gaseous GaCl(NEt2), name: chloro(diethylamido)gallium; binary-encounter-Bethe (BEB) theory on G0W0 levels//ωB97X-D3(BJ) (remark: not checked against measurements); electron energy at which the ionization cross section peaks 72 eV